TASK on r2SCAN geometries gives the 3C polytype of SiC (F-43m) with thallium substituting for 3.12% of the carbon at a dopant density of 1.5×10²¹ cm⁻³ (periodic array of neutral dopants, at the undoped r2SCAN lattice, no spin-orbit coupling) (remark: not checked against measurements; one dopant per cell can't show mixed charge states) a free carriers per dopant in the host bands of 0.00.
HSE06-D3(BJ)//r2SCAN+rVV10 predicts that the reaction O-SiH2I* + N2O → O-SiHI(OH)* + N2 (oxidant's insertion; following O-H* + SiH2I2 → O-SiH2I* + HI; the grafted Si is bonded to one O of the surface) on α-cristobalite SiO2(101) with 4.9 single silanols per nm² (1.63 nm² cell) (remark: not checked against measurements) has a binding energy of the reactant to the surface (negative if bound) of -0.30 eV, a ΔE from infinitely separated reactants to infinitely separated products of -4.21 eV, a net energy change from isolated reactants to isolated products at the most favorable site examined of -4.31 eV, an energy change on going from infinitely separated reactants to surface-bound products, before any desorb of -4.35 eV and a gaseous product desorption energy of 0.14 eV.
harmonic transition-state theory on optB88-vdW//rev-vdW-DF2 predicts that the loss of one H atom from adsorbed HfH(NH$_{2}$) to the Hf/N-terminated HfN(100) surface, leaving Hf(NH$_{2}$)* and H* (remark: the same calculation in rev-vdW-DF2 missed its lab check on barriers) has a log10 of the rate constant of the forward reaction in s⁻¹ at 200 °C of 0.1, a log10 of the rate constant of the forward reaction in s⁻¹ at 300 °C of 2.4, a log10 of the rate constant of the forward reaction in s⁻¹ at 400 °C of 4.0 and a lg(k$_{rev}$/s⁻¹) at 300 °C, site-normalised, unit coverages of 10.1.
RPBE on r2SCAN+rVV10 geometries gives an MFM capacitor at V = 0 (film: Pca21 Hf$_{0.5}$Zr$_{0.5}$O$_{2}$ (001), both electrodes: TiN (111) with Ti termination) (8 cation planes thick, ordered alloy, rock-salt TiN strained to fit the film, abrupt single-domain model, polarization counted from cubic fluorite, with W in place of all the outermost cations and 1 O added for each outermost cation at its top interface, at the top electrode) (remark: the same calculation in r2SCAN+rVV10 missed its lab check; sensitive to spin; includes any change in the interface's bonding) an electron barrier change ΔΦ$_{n}$ upon polarization switching (away from the electrode minus toward it) of -0.09 eV.
transition-state theory on r2SCAN+rVV10 with PBEsol's prefactor predicts that a single Mn adatom at an A step (with a square microfacet) of Pd(111) (remark: this method missed its lab check on barriers; the slab's magnetism may be an artefact) has a rate constant k(25 °C) per path for descent of the step by hopping of 430 s⁻¹, a rate constant k(100 °C) per path for descent of the step by hopping of 39000 s⁻¹, a rate constant k(250 °C) per path for descent of the step by hopping of 6.5e+06 s⁻¹ and a rate constant k(400 °C) per path for descent of the step by hopping of 1.1e+08 s⁻¹.
LAK on r2SCAN geometries gives a Zn atom (bonded to 4 O; 2.97 Å from the defect) at an O vacancy with one H 4.6 Å away (charge -1; as H on metal; the missing O was bonded to 3 In and 1 Zn; the metals nearest to the vacant site are In at 1.7 Å, In at 2.3 Å, In at 2.5 Å, In at 2.5 Å and Zn at 3.5 Å) in amorphous indium zinc oxide with an atomic In:Zn ratio of 1:1 (remark: such values missed their lab check; a learned potential made the glass; it may ionize in a larger cell; metals trap two of the electrons, and in HSE06 such forms are almost never as stable as charge +1; the sign means little, as η is near 1) a ⁶⁷Zn C_Q of 15.7 MHz.
RPBE//rev-vdW-DF2 gives the step CH$_{3}$OH* → CH$_{2}$OH* + H* on DMPD-precovered Ru(0001) (1.3 DMPD/nm²) (1.59 nm² cell, dmpd: 2,4-dimethylpentadienyl) (remark: the clean surface's cell may differ in width) a ΔE$_{TS}$ relative to the clean surface (gas-phase reference for both) of 0.16 eV.
r2SCAN on r2SCAN+rVV10 geometries gives a C atom (bonded to 3 H and N; one of 6 alike) of intact adsorbed SiH(NMe2)3 on uncovered (0001) face of cobalt (coverage 1.19 per nm²) (remark: at best metastable, as a reacted form is lower; the hole is probably overscreened in this small cell) a Bader charge of C with the core hole (hole charge included) of -0.74 e and an adsorbate Bader electron gain in the core-hole state (overstates charge transfer) of 0.45.
RPBE//rev-vdW-DF2 gives the reaction Pt(CH3)3(Cp)* → Pt(CH3)2(Cp)* + CH3* on Pt(111) (remark: this method puts whole depositions too far uphill; an adsorbate's ring lies on the surface, and has nearly left its metal) a ΔE$_{rxn}$ (species adsorbed separately) of -1.43 eV.
HSE06 gives a vacancy–carbon defect pair (VN–CN) in β-Si$_{3}$N$_{4}$ (on the N site with 3 Si neighbours at a mean 1.73 Å and the N site with 3 Si neighbours at a mean 1.74 Å, net spin 0 μB at charge +2 and 1 μB at charge +1, in a metastable form at charge +1) (remark: one charge is never the lowest (negative U); from an extrapolated curve; such barriers missed their lab check, and real ones can be far lower) a classical electron capture barrier at charge +2 from the configuration coordinate diagram of 0.76 eV.
LDA on r2SCAN+rVV10 geometries predicts that an unsupported 6-cation-layer (111) slab cleaved from ferroelectric o-Hf$_{0.5}$Zr$_{0.5}$O$_{2}$ (Pca21) (polar axis c, Hf and Zr in alternate planes, with 1 × (OH⁻ added on the positive face and H⁺ added on the negative face), doped with 1 Ti for Hf per 45 Å² cell, dopants in the outermost cation layer at the polarization's negative face) (remark: not checked against measurements) has a dissolution energy of rutile TiO$_{2}$ with displaced host cations forming monoclinic HfO$_{2}$ of 0.113 eV per Ti.
HISS gives the O interstitial near the amorphous HfO$_{2}$/monolayer MoS$_{2}$ interface (0.1 Å into the monolayer MoS2 from interface 2, bonded to 3 Hf at charge +2, bonded to 3 Hf at charge -2, Fermi level at the VBM of monolayer MoS2, against O2 molecules) (remark: one site in one model; its depth differs with its charge; not checked against measurements) a formation energy of the defect with charge q = -1 of 2.32 eV.
r2SCAN predicts that a silicon substitutional on tin (SiSn) in cassiterite (SnO$_{2}$) (net spin 1 μB at charge +1 and 0 μB at charge 0) (remark: one charge would lose its carrier to a band; this method missed its lab check) has a charge-state transition level (+1/0) referenced to the VBM of -0.10 eV and a charge-state transition level (+1/0) under the CBM of 1.87 eV.
r2SCAN predicts that nitrogen substituting for oxygen near the interface of amorphous HfO$_{2}$ on amorphous InGaZn$_{4}$O$_{7}$ (2.9 Å into the amorphous InGaZn4O7 from interface 2, at a site bonded to 1 Ga + 3 Zn) (remark: one site in one model; one charge is only metastable; the glass itself may hold the carrier; includes a wider rearrangement of the stack; not converged with the cell's size; its depth differs with its charge; the same calculation in HSE06 missed its lab check) has a +3/+2 CTL referenced to the VBM of amorphous InGaZn$_{4}$O$_{7}$ of 1.44 eV.
r2SCAN+rVV10 with PBEsol's Born charges and ε∞ predicts that a CaTiO$_{3}$-based perovskite alloy with 1 Sr on the Ca sublattice and 1 Hf on the Ti sublattice per 8 formula units (one quasi-random cell, stress-free, space group P1, pseudocubic axes a ≤ b ≤ c, single domain at 0 K and fixed strain) (remark: this method missed its lab check; the perovskite cell's tilts and polarity may come from its cation order; a very soft mode makes the permittivity uncertain along one axis; the cell is polar, so this may be a frozen ferroelectric's response; r2SCAN+rVV10 overestimates undoped CaTiO3's permittivity) has a smallest eigenvalue of the static dielectric tensor of 95.2, an intermediate principal static dielectric constant of 138 and a largest principal zero-frequency dielectric constant of 378.
r2SCAN predicts that an O atom (neighbours Ga at 1.81 Å (which has 4 O), Ga at 1.84 Å (4 O), In at 2.25 Å (6 O)) in amorphous In-Ga oxide (In:Ga = 1:5) (defect-free, quenched sample 8) (remark: not checked against measurements; a learned potential made the glass) has an O 1s BE shift (initial state only) vs. mean O BE of the defect-free film of -0.07 eV.
harmonic transition-state theory on rev-vdW-DF2 gives the fragmentation of surface-bound Ir(CH$_{2}$CHCH$_{2}$)(CO)$_{3}$ into surface-bound Ir(CO)$_{3}$ and CH$_{2}$CHCH$_{2}$ on the (211) face of iridium initially covered by 2.2 CH$_{2}$CHCH$_{2}$/nm² (1.82 nm² cell) (remark: this method missed its lab check on clean surfaces' barriers; it may split as it lands; only an estimate, as no saddle converged; may be too fast, as any rise to the separated fragments isn't counted) a log10 of the rate constant of the forward reaction in s⁻¹ at 200 °C of 7.8, a log10 of the rate constant of the forward reaction in s⁻¹ at 300 °C of 8.7 and a log10 of the rate constant of the forward reaction in s⁻¹ at 400 °C of 9.3.
rev-vdW-DF2 gives a bilayer of GaSe-type GaInS2 (S-In-Ga-S from the bottom) on PtSe2 sliding from AbC AccA to AbC BaaB stacking (sites lettered from the bottom, anions in capitals, strained to a common lattice) (remark: not checked against measurements; sensitive to the choice of valence shells) an interlayer binding energy (in AbC AccA stacking) of 17.86 meV/Å², a sliding energy barrier per cell from AbC AccA stacking of 19.23 meV per unit cell, an area-normalized sliding barrier for sliding away from AbC AccA stacking of 1.602 meV/Å^2, an E$_{barrier}$ for interlayer sliding out of AbC BaaB stacking of 18.07 meV per unit cell and a max. interlayer shear stress leaving AbC AccA stacking of 382 MPa.
rev-vdW-DF2 predicts that Si$_{3}$H$_{8}$* → SiH$_{3}$SiHSiH$_{3}$* + H* over Si-terminated NbSi$_{2}$(10$\bar{1}$2) in the presence of 7.8 CH$_{3}$ per nm² (1.53 nm² cell) (remark: not checked against measurements; the surface itself rearranges; it may split as it lands; the layer rearranges into a higher form than its reference, and a lower one may exist; an adsorbed state may be short-lived; may include a further rebuilding of the surface) has a ΔE$_{rxn}$ (species adsorbed separately) of 0.50 eV.
B3LYP-D4/C-PCM predicts that the first transition state in the aqueous cleavage of the Ti-O bond of Ti(OSiH3)2(OH)-OSiH3 (a cluster model of a silicate of Ti) by H2O2 (keeping its O-O bond) (3 further explicit waters, etchant at 1 mol/L, a path on which the metal first binds the new group; at this point: Ti-O forms) has a Ti–O(leaving group) distance of 1.847 Å, an imag. freq. (abs. value) of 156 cm^-1, a d(Ti–O) of the forming bond of 2.555 Å and an angle between the forming bond and the leaving-group bond of 75 °.
r2SCAN gives a Zn atom (bonded to 5 O at 1.96 to 2.25 Å) in amorphous InGaZnO4 (cooled at 3 K/ps) (defect-free, quenched sample 6) (remark: such values missed their lab check; a learned potential made the glass) a ⁶⁷Zn C_Q of 11.3 MHz and an asymmetry η$_{Q}$ of the quadrupole coupling tensor of 0.77.
optB88-vdW//rev-vdW-DF2 gives the reaction Cu(hfac)(cod)(g) + 2 Al(CH3)3(g) → CuAl(s) + Al(hfac)(CH3)2(g) + 1/2 cod(g) + 1/2 cyclo[CHCHCHCHCHCHCHCH](g) + 1/2 C2H4(g) + 3 CH4(g) (cod: 1,5-cyclooctadiene, hfac: hexafluoroacetylacetonate) (remark: this method missed its lab check, putting depositions too far uphill) a reaction energy (electronic) of -2.55 eV, a reaction free energy at 200 °C with each gas at 1 bar of -3.82 eV, a reaction free energy at 300 °C with each gas at 1 bar of -4.07 eV and a reaction free energy at 400 °C with each gas at 1 bar of -4.31 eV.
ωB97M-V//ωB97X-D3(BJ) gives the initial complex formed between MoI$_{4}$ and N$_{2}$H$_{4}$ in the gas phase before protolytic cleavage to Mo(NH$_{2}$NH)I$_{3}$ and HI (triplet) (remark: not checked against measurements) a H(298 K) − ΣH(free reactants, 298 K) of -114.1 kJ/mol.
r2SCAN gives an yttrium–lutetium defect pair (YHf–LuHf) in baddeleyite-type HfO$_{2}$ (charge 0) a net atomic charge from Bader analysis for one O atom 1.3 Å from the center of the defect of -1.39 e, a net atomic charge from Bader analysis for one O atom 1.9 Å from the center of the defect of -0.73 e, a net atomic charge from Bader analysis for one O atom 2.5 Å from the center of the defect of -1.33 e, a net atomic charge from Bader analysis for one O atom 2.8 Å from the center of the defect of -1.36 e, a net atomic charge from Bader analysis for one O atom 2.9 Å from the center of the defect of -1.36 e and a net atomic charge from Bader analysis for one O atom 3.0 Å from the center of the defect of -1.37 e.